We ran AM05 on rhombohedral ZnMg₄O₅ (space group R3̄m, rhombohedral) (under 3 GPa) and found that its volume is 9.4 Å³/atom.
When monoclinic CaGeTeSe (space group P2/m, monoclinic) is calculated with WC, the volume is 26.4 Å³/atom.
When rhombohedral Hf₅GeN₈ (space group R3̄m, rhombohedral) is calculated with SevenNet-0 (machine-learned potential), the volume is 12.8 Å³/atom.
When monoclinic Cd₂Sn₂As₂BiSb (space group C2, monoclinic) is calculated with r2SCAN, the volume is 32.2 Å³/atom.
We ran r2SCAN on orthorhombic Sn₂ZnPb₃Te₆ (space group Amm2, orthorhombic) and found that its volume is 32.7 Å³/atom.
When MgScZr (space group I4mm) is calculated with HSE06, the volume is 23.6 Å³/atom.
We ran r2SCAN+rVV10 on monoclinic VZrTa₁₀ (space group C2/m, monoclinic) and found that its volume is 17.8 Å³/atom.
When tetragonal calcium thioaluminate (space group I422, tetragonal) is calculated with LDA, the volume is 20.3 Å³/atom.